Calculated properties

We ran B3LYP-D4/C-PCM on aqueous-phase HF2⁻ attack cleaving the B–O linkage of a B(OH)2-OSi(OH)3 cluster representing borosilicate glass (3 added explicit waters, c(etchant) = 1 mol/L, along the associative path) (remark: this method missed its lab check; a lower path may exist) and found that its ΔG at 25 °C from the lower to the upper of the two points defining the ωB97M-V barrier is 36.3 kJ/mol.

We ran PW6B95-D3(BJ)//ωB97X-D3(BJ) on the gas-phase silylation Zn(CH3)2 + Si2H6 → Zn(SiH3)(CH3) + SiH3CH3 (remark: not checked against measurements) and found that its enthalpic barrier at 298 K from infinitely separated reactants along the singlet reaction path is 143.7 kJ/mol.

We ran PBE0-D3(BJ)/SMD//B3LYP-D4 with 12 explicit outer waters on the aqueous equilibrium [Ni(CH2N5)(H2O)5]⁺ ⇌ [Ni(CH2N5)(OH)(H2O)4] + H⁺ (ligand, in any protonation state: 5-aminotetrazolate) (remark: the same calculation in ωB97M-V/SMD missed its lab check; the method's mean absolute error on like measurements is 2.2 log units) and found that its acid dissociation constant (pKa) at 25 °C is 8.0.

When the aqueous equilibrium [Sc(H2O)7]³⁺ ⇌ [Sc(OH)(H2O)5]²⁺ + H2O + H⁺ is calculated with ωB97M-V/SMD//B3LYP-D4 with no outer waters and a literature proton hydration energy (remark: this method missed its lab check; the method's mean absolute error on like measurements is 4.1 log units), the acid dissociation constant (pKa) at 25 °C is -2.7 and the ΔG° of reaction at 25 °C is -15.5 kJ/mol.

When a pair made of Al-site Mg and a H interstitial defect in alpha-Al2O3 (R-3c, #167) (charge -1, spin 1/2, about C3 symmetry, nucleus: Mg with 1 H at 1.90 Å and 6 O at 1.99 to 2.07 Å, part of the defect, 1.9 Å from the atom with the most spin) is calculated with PBEsol on HSE06 geometries (remark: this charge is never the stable one), the e²qQ/h for ²⁵Mg is -0.13 MHz and the Voronoi atomic spin population ρ is 0.008 electrons.

When the aqueous cleavage of the Hf-N bond of Hf(NH2)3-NHHf(NH2)3 (a cluster model of a nitrogen-rich nitride of Hf) by HF2⁻ (3 further explicit waters, etchant at 1 mol/L, a path on which the metal first binds the new group) is calculated with r2SCAN-D4/SMD//B3LYP-D4 (remark: this method missed its lab check; the change with temperature is unreliable; the metal has fewer neighbors than in many solids, so may react far more easily than its film; the metal may hold too few waters; ωB97M-V's barriers on metals are below measured ones; forms with a further bridge, which can be much lower, were left out), the log10 of the reaction rate per bond in 1/s from the Eyring equation at 80 °C with 1 M etchant is 6.0.

We ran r2SCAN on a Ga atom (with a share of the trapped electrons; neighbours O at 1.87, 1.87 and 1.92 Å; nearest metal Zn at 2.33 Å; 3.32 Å from the defect) at interstitial H (charge -1; as a hydroxyl; nearest metals In at 2.6 Å, In at 2.6 Å, In at 3.2 Å, Ga at 3.3 Å and Zn at 3.7 Å) in a-InGaZnO (In:Ga:Zn = 3:1:1) (remark: a learned potential made the glass; metals trap two of the electrons, and in HSE06 such forms are almost never as stable as charge +1) and found that its increase in s-electron count within the atomic sphere relative to the same atom without the defect is 0.12.

When Nb-substituted ZnO (P63mc, Zn-site dopant fraction 2.08%, dopant density 8.8×10²⁰ cm⁻³) (periodic array of neutral dopants, at the undoped r2SCAN lattice, site symmetry m, no spin-orbit coupling) is calculated with TASK on r2SCAN geometries (remark: the same calculation in HSE06 missed its lab check; another form is close in energy, and other methods may prefer it; the Fermi level is uncertain; dopant states pin the Fermi level, so the carrier count is an estimate), the Fermi level position above the VBM is 3.278 eV and the increase in the optical gap ΔE_g,opt is 1.371 eV.